Q: What does r2SCAN+rVV10 give for the reaction [CHO2]* + Hf(NMe2)4 → NMe2* + [CHO2]Hf(NMe2)3 (Hf(NMe2)4 = tetrakis(dimethylamido)hafnium) at a full inhibitor layer of HCOOH (bound by HCOOH + NH2* → CHO2* + NH3; 4.3 per nm²), less one molecule per cell, on a-Si$_3$N$_4$ with an areal density of 4.3 per nm² for NH$_2$ and 4.3 per nm² for NH (cell footprint 1.16 nm²) (remark: not checked against measurements; an unconfirmed saddle; its edge-sharing tetrahedra may be unusually reactive; one patch of a glass that a learned potential made; the slab has a lower form)?
A: The TS energy relative to separated reactants is -0.12 eV and the energy barrier with respect to the adsorbed state is 1.00 eV.

Task: estimate the rev-vdW-DF2 result for an individual Rh adatom on monolayer graphene (remark: the same calculation in r2SCAN+rVV10 missed its lab check on metal adatoms).
Answer: adatom adsorption energy E$_{ads}$ (gas-phase atom as zero, negative if bound) -1.892 eV

Task: estimate the r2SCAN with semicore states result for an O atom (bonded to 2 In and 2 Zn at 1.96 to 2.16 Å) in amorphous indium gallium zinc oxide with an atomic ratio of In:Ga:Zn = 2:1:2 (defect-free, melt-quenched sample 3) (remark: such values missed their lab check; a learned potential made the glass; the sign means little, as η is near 1).
Answer: ¹⁷O C_Q -2.74 MHz

Q: What does PBEsol on rescaled r2SCAN geometries give for interstitial oxygen ($\mathrm{O_{i}}$) in hexagonal Ti in P6$_3$/mmc, no. 194 (at 1 bar O$_2$, assuming no compound formation) (remark: the same calculation in r2SCAN missed its lab check on heats of solution; beyond the dilute limit, so only a formal value)?
A: The log₁₀ solubility of O (O/host atomic ratio) at 100 °C is 73.8, the log₁₀ solubility of O (O/host atomic ratio) at 400 °C is 38.8 and the log₁₀ solubility of O (O/host atomic ratio) at 800 °C is 22.6.

Task: estimate the HSE06 on r2SCAN+rVV10 geometries result for layered hexagonal AlN co-doped with 12.5 cat% Ca and 12.5 cat% Si, held flat (cell and ions relaxed to zero stress, single Al$_{36}$Ca$_6$Si$_6$N$_{48}$ SQS cell) (remark: this method missed its lab check).
Answer: calculated bandgap (counting any defect levels) 3.61 eV

Q: What does ωB97M-V//ωB97X-D3(BJ) give for the gas-phase dissociative ionization e⁻ + Nb(SH)2 → Nb(SH)⁺ + SH + 2 e⁻ (remark: not checked against measurements)?
A: The 0 K thermochemical limit for the reaction is 10.60 eV.

Task: estimate the r2SCAN+rVV10 result for the reaction Ru(EtCp)2 → C14H17Ru* + H* (by C-H scission, and then H2O leaves to the gas; Ru(EtCp)2 = bis(ethylcyclopentadienyl)ruthenium) at a full inhibitor layer of aniline (bound by aniline + OH* → C6H6N* + H2O; 4.2 per nm²), less one molecule per cell, on Cu native-oxide surrogate, Cu$_2$O(100) with 5.6 bridging OH per square nanometer (cell footprint 1.43 nm²) (remark: an unconfirmed saddle).
Answer: transition-state H–O distance (reacting atoms) 1.30 Å, transition-state C–Cu distance (reacting atoms) 1.94 Å, transition-state C–H distance (reacting atoms) 1.38 Å and transition-state O–Cu distance (reacting atoms) 2.73 Å

Task: estimate the r2SCAN-D4//PBE0-D3(BJ) result for the gas-phase reaction CuF → Cu + F.
Answer: DH_298 (bond dissociation enthalpy) 413.3 kJ mol⁻¹